Computed values

With r2SCAN on HSE06 geometries, we obtain for a silicon–nitrogen divacancy in β-Si₃N₄ (charge 0, spin 1/2, on the N site with 3 Si at a mean 1.73 Å, about Cs symmetry, nucleus: Si with 4 N at 1.71 to 1.75 Å, 1.71 Å from the atom with the most spin, mean of 2 alike) a Voronoi spin population of the atom of 0.001 electrons. With r2SCAN on HSE06 geometries, we obtain for a hydrogen interstitial paired with a germanium atom occupying a silicon lattice site in 4H-SiC (P6₃mc) (4H polytype, charge 0, spin 1/2, on the quasi-cubic site of Si, about Cs symmetry, nucleus: Si with 4 C at 1.89 to 1.91 Å and 1 H at 1.93 Å, 1.93 Å from the atom with the most spin) (remark: this charge is never the stable one) a Voronoi spin population of the atom of 0.013 electrons.